{"formula": "Ba8BiSb3Br4", "sg": "R-3m, no. 166", "xc": "r²SCAN+rVV10", "5s-projected electron count per Sb site in the occupied bands": 1.8, "antimony 5s band centre (filled states only, valence band top at zero) [eV]": -7.37, "5p-projected electron count per Sb site in the occupied bands": 5.0, "antimony 5p band centre (filled states only, valence band top at zero) [eV]": -0.55, "4p-projected electron count per Br site in the occupied bands": 5.8, "bromine 4p band centre (filled states only, valence band top at zero) [eV]": -4.40}
{"formula": "La5Pt3Cu2Al15", "sg": "I4mm, no. 107", "xc": "r2SCAN", "ε_2^inter(0.5 eV)": 63, "ε_2^inter(0.75 eV)": 48, "ε_2^inter(1 eV)": 30, "ε_2^inter(1.25 eV)": 27, "ε_2^inter(1.5 eV)": 28, "ε_2^inter(2 eV)": 21}
{"formula": "BaSc2Ni9", "sg": "R-3m, no. 166", "xc": "r2SCAN", "5p-projected electron count per Ba site in the occupied bands": 5.9, "band center ε_5p − E_F of occupied Ba states [eV]": -12.85, "3d-projected electron count per Sc site in the occupied bands": 1.9, "band center ε_3d − E_F of occupied Sc states [eV]": -2.40, "3d-projected electron count per Ni site in the occupied bands": 8.9, "band center ε_3d − E_F of occupied Ni states [eV]": -1.88}
{"formula": "Y3HfGa12", "sg": "P4/mmm", "xc": "r2SCAN", "E_f [eV/atom]": -0.50}
{"formula": "Ra2NpAmO6", "sg": "Fm-3m, no. 225", "xc": "r2SCAN", "electron effective mass m_n* (density of states) [m₀]": 6.9, "effective DOS N_c (T = 300 K) [cm^-3]": 4.6e+20, "E(next same-spin CB) − E(lowest CB) [eV]": 0.08, "m_h* [m₀]": 3.0, "hole density-of-states effective mass [m₀]": 4.1, "effective density of states in the valence band at 300 K [cm^-3]": 2.1e+20}
{"formula": "Cs3Hg2SnBr9", "sg": "P-3m1", "xc": "r²SCAN+rVV10", "5p-projected electron count per Cs site in the occupied bands": 6.0, "band center ε_5p − E_F of occupied Cs states [eV]": -8.27, "5d-projected electron count per Hg site in the occupied bands": 10, "band center ε_5d − E_F of occupied Hg states [eV]": -6.94, "5s-projected electron count per Sn site in the occupied bands": 1.8, "band center ε_5s − E_F of occupied Sn states [eV]": -5.84}
{"formula": "Pb3Mn5V2O16", "sg": "P-3m1, no. 164", "xc": "r²SCAN+U", "μ_0M_s [T]": 0.68}
{"formula": "WRh3", "sg": "Pmmn", "xc": "r2SCAN", "EFG tensor eigenvalue V_zz for W [×10²¹ V/m²]": 6.24, "EFG asymmetry parameter η at the W site": 0.23}